Calculated properties

tetragonal ordered PbS$_{0.25}$Se$_{0.5}$Te$_{0.25}$ (P4/mmm, #123) | PET-OMat-S (machine-learned potential) (remark: without LO-TO splitting) | highest optical phonon frequency at Γ: 174 cm-1
orthorhombic intermetallic Cd$_{2}$Ag$_{3}$ (Immm, #71), -3% [001] uniaxial strain | DFT (r2SCAN) (remark: without LO-TO splitting) | highest optical phonon frequency at Γ: 139 cm-1
trigonal ordered Sn$_{0.125}$Ge$_{0.25}$Si$_{0.625}$ (P3m1, #156) | DFT (LDA) (remark: without LO-TO splitting) | highest optical phonon frequency at Γ: 481 cm-1
trigonal Al$_{3}$P$_{2}$As (P3m1, #156) | GFN1-xTB (tight binding) (remark: without LO-TO splitting) | highest optical phonon frequency at Γ: 414 cm-1
orthorhombic manganese rhodium boride Mn$_{2}$RhB$_{2}$ (Cmmm, #65), under +1.5% shear between [010] and [001] | SevenNet-0 (machine-learned potential) (remark: without LO-TO splitting) | highest optical phonon frequency at Γ: 601 cm-1
rhombohedral cesium strontium fluoride CsSrF$_{3}$ (R3c, #161), at the lattice parameters of CsBaF$_{3}$ | DFT (PBEsol) (remark: without LO-TO splitting) | highest optical phonon frequency at Γ: 347 cm-1
tetragonal cesium thallium tantalum selenide Cs$_{2}$TlTaSe$_{4}$ (I$\bar{4}$2m, #121) | r²SCAN+D3(BJ)-ATM (remark: without LO-TO splitting) | highest optical phonon frequency at Γ: 275 cm-1
damiaoite (PtIn$_{2}$), +2.25% [110] uniaxial strain, lateral dimensions fixed | DFT (PBEsol) (remark: without LO-TO splitting) | highest optical phonon frequency at Γ: 135 cm-1